When an F atom (bonded to P; one of 5 alike) of intact adsorbed PF5 on α-cristobalite SiO2(101) with 4.9 single silanols per nm² (coverage 0.61 per nm²) is calculated with r2SCAN ΔSCF on r2SCAN+rVV10 geometries (remark: not checked against measurements; at best metastable, as a reacted form is lower), the ΔBE(F 1s) vs. F bonded to P at 1.54 Å in PF5(g) is -2.19 eV, the initial-state part of the F 1s shift (relative to F bonded to P in gaseous PF5, 1.54 Å from its heavy neighbour) is -1.60 eV and the final-state (screening) part of the F 1s shift (relative to F bonded to P in gaseous PF5, 1.54 Å from its heavy neighbour) is -0.59 eV.
We ran B2GP-PLYP-D3(BJ)//ωB97X-D3(BJ) on the gas-phase DEA channel YH2(NH2) + e⁻ → YH2⁻ + NH2 (remark: not checked against measurements) and found that its thermodynamic threshold energy at 0 K is 3.53 eV.
We ran HSE06 on r2SCAN geometries on an O atom (bonded to 4 Zn at 1.94 to 2.08 Å) in amorphous phase of In-Ga-Zn-O with 1:1:4 cation stoichiometry (melt-quench model no. 3, without defects) (remark: such values missed their lab check; a learned potential made the glass) and found that its electric quadrupole coupling constant C_Q of the O-17 nucleus is 3.88 MHz.
We ran PW6B95-D3(BJ)//ωB97X-D3(BJ) on the gas-phase reaction MoOF4 + HOSiH2OSiH2OH → Mo(OSiH2OSiH2OH)(OH)F4 (path: proton relay through the neighboring OH; second reactant: a molecular model of a pair of neighbouring silanols; surface modeled: silica) (remark: not checked against measurements; the direct proton transfer may be lower) and found that its enthalpic barrier at 298 K from infinitely separated reactants along the singlet reaction path is 43.2 kJ mol⁻¹.
When P substituting for Si at the (131) twin boundary in C54 TiSi2 (one solute atom per 0.73 nm², with a the shortest axis and c the longest) is calculated with r²SCAN (remark: not checked against measurements), the Rice-Wang strengthening energy per solute atom (positive = strengthening, negative = embrittling), solute left at its as-cleaved site is -0.33 eV, the Δ(2γ_int), solute left at its as-cleaved site is -0.07 J m⁻² and the segregation energy at the free surface without solute redistribution after cleavage, zero at a substitutional site in bulk TiSi2 (negative = segregates) is -0.43 eV.
When the interfacial oxygen interstitial in coincidence-matched CoSi2(111)/Ti(0001) with the CoSi2 slab terminated by Si (A = 0.86 nm² per solute, coincidence lattice of 7:12 surface meshes, azimuthal rotation 10.9°, Ti strained by -2.2% and -2.2%) is calculated with RPBE (remark: not checked against measurements; an idealized interface, with no sites tried inside the Ti; the partner has distorted; the interface was relaxed in a higher electronic state), the energy of the solute at its most stable segregation site minus that at an interstitial site in bulk CoSi2 is -4.43 eV.
When a Ga atom (bonded to 3 O and 1 H; to 4 O without the defect; 1.76 Å from the defect) at an O vacancy holding one H (charge +1; as H on metal; the missing O was bonded to 2 Ga and 1 Zn; nearest metals Ga at 1.8 Å, Ga at 2.1 Å, Ga at 3.2 Å, Zn at 3.4 Å and Zn at 3.4 Å) in amorphous In-Ga-Zn oxide (In:Ga:Zn = 1:1:2) is calculated with r²SCAN (remark: such values missed their lab check; a learned potential made the glass; includes a lasting rearrangement of the glass), the ⁷¹Ga NMR quadrupolar coupling parameter C_Q is 24.7 MHz and the quadrupole asymmetry parameter η is 0.84.
We ran LAK + Landauer transport on C at the asymmetric 52.2° grain boundary (3 -4 0)/(2 -11 10) (Σ75) in fcc Ir (lowest arrangement found, 5.41 solute atoms per nm²) (remark: the same calculation in r2SCAN missed its lab check on pure metals' clean boundaries; the solute changed the boundary's structure) and found that its segregation-induced change in GB specific resistance is 0.125 fΩ m², its area-specific resistance is 0.741 fΩ m², its mean electron reflection probability for incidence from the (3 -4 0) grain is 59.9 %, its mean electron reflection probability for incidence from the (2 -11 10) grain is 59.3 % and its area-normalised Landauer conductance, G/A is 0.8041 ×10¹⁵ S/m².
We ran PBEsol ΔSCF on r2SCAN+rVV10 geometries on a Cl atom (bonded to B, and to Al of the surface; one of 2 alike) of intact adsorbed BCl3 on bare NiAl(110) (coverage 1.08 per nm²) (remark: not checked against measurements) and found that its Cl 2p3/2 core-electron binding energy shift (ΔCEBE) relative to Cl bound to B in an isolated BCl3 molecule once the adsorbate-free substrate's work function is added is -2.95 eV.
When Ni2Si (Pnma) (0.2 at.% excess Si) is calculated with RPBE + transition-state theory with r2SCAN vibrations (remark: the same calculation in r2SCAN missed its lab check on diffusion in compounds; a lower path may exist), the Arrhenius activation energy of the c-axis mass-transport diffusion coefficient of Si (not the tracer coefficient) at 300 °C is 0.92 eV, the log₁₀(Dc / cm² s⁻¹) for net Si transport at 100 °C (non-tracer) is -20.9, the log₁₀(Dc / cm² s⁻¹) for net Si transport at 300 °C (non-tracer) is -15.9 and the log₁₀(Dc / cm² s⁻¹) for net Si transport at 400 °C (non-tracer) is -14.7.
We ran scalar-relativistic ωB97M-V on an isolated pair of neutral O and Pd atoms (lowest electronic state found, head-on collision, by centre-of-mass energy) (remark: not checked against measurements) and found that its closest-approach distance at 1000 eV is 0.4509 Å and its closest-approach distance at 3000 eV is 0.293 Å.
We ran PBEsol + non-self-consistent spin-orbit coupling on rescaled r2SCAN geometries on a suspended (100)-oriented film, 1.1 nm in thickness, of molybdenum (Im-3m) (7 ML thick) (remark: functionals differ widely on its moments) and found that its density of states at the Fermi level is 1.01 states/(eV atom).